{"compound": "Cs₂MgI₂Br₂", "space_group": "Pnma, #62", "method": "r2SCAN+rVV10", "calculated minimum vertical gap between the valence and conduction bands [eV]": 4.66}
{"compound": "monoclinic CaFeO₃", "method": "hybrid DFT (HSE06)", "calculated minimum vertical gap between the valence and conduction bands [eV]": 1.50, "density ρ [g/cm³]": 4.51}
{"compound": "KMnO₄", "space_group": "Pnma, #62", "method": "r2SCAN+U", "calculated minimum vertical gap between the valence and conduction bands [eV]": 2.28}
{"compound": "P2O2F4", "space_group": "P21/m", "method": "r2SCAN+rVV10", "calculated minimum vertical gap between the valence and conduction bands [eV]": 5.96}
{"compound": "Th₂SbON", "space_group": "I4̄m2, #119", "method": "r2SCANh", "calculated minimum vertical gap between the valence and conduction bands [eV]": 1.22, "density ρ [g/cm³]": 9.68, "energy relative to the most stable decomposition products [meV per atom]": -69, "measured": "Th2SbON ((Na0.25Bi0.75)2O2Cl type, I4/mmm): density = 9.76 g/cm³ (oxygen saturated, X-ray density)"}
{"compound": "Fe₂(PO₄)Cl", "space_group": "Fddd, #70", "method": "r2SCAN+U", "calculated minimum vertical gap between the valence and conduction bands [eV]": 2.46}
{"compound": "Na₃Cu₃P₂", "space_group": "R3̄m, #166", "method": "HSEsol", "calculated minimum vertical gap between the valence and conduction bands [eV]": 1.31, "density ρ [g/cm³]": 3.65, "energy relative to the most stable decomposition products [meV per atom]": -23}
{"compound": "matlockite-type CaHBr", "method": "HSE06+D3", "calculated minimum vertical gap between the valence and conduction bands [eV]": 4.98, "density ρ [g/cm³]": 3.66, "energy relative to the most stable decomposition products [meV per atom]": -44, "measured": "density = 3.38 g/cm³ (PbClF type, 298 K)"}